Computed values

We ran r²SCAN on FrCsAgInCl6 (F-43m, cubic) and found that its electron effective mass is 0.30 m₀.
When KRbZnSe2 (Ima2, orthorhombic) is calculated with r2SCAN+D3(BJ), the electron effective mass is 0.26 m₀.
We ran r²SCAN on Mg4ZnS5 (I4/m) and found that its electron effective mass is 0.43 m₀.
We ran GGA-PBEsol on YBiOS2 (Ima2, orthorhombic) and found that its electron effective mass is 0.22 m₀.
We ran TASK on Li3H2F (P-3m1) and found that its electron effective mass is 0.56 m₀.
When ordered Hg0.75Mg0.25S (P-43m, cubic) is calculated with MS1, the electron effective mass is 0.10 m₀.
When ordered Hf0.25Zr0.75Cl2 (R3m, rhombohedral) is calculated with r2SCAN+rVV10, the electron effective mass is 0.72 m₀.
We ran PBEsol+U on LaY2Cu3O6 (C2/m, monoclinic) and found that its electron effective mass is 0.70 m₀.